Simulation summary

rev-vdW-DF2 predicts that the band of the Si-O stretch of OH bonded to Hf and Si (mixed with the C-C stretch of CH3 bonded to C; one mode per cell) at the reacting site after the step O-H* + Hf(OiPr)4 → O-Hf(OiPr)3* + iPrOH on α-cristobalite SiO2(101) with a single-silanol density of 4.9 nm⁻² (supercell cross-section 1.6 nm²) (remark: such values missed their lab check in r2SCAN+rVV10; the product may have lower forms) has a vibrational frequency in the harmonic approximation of 841 1/cm.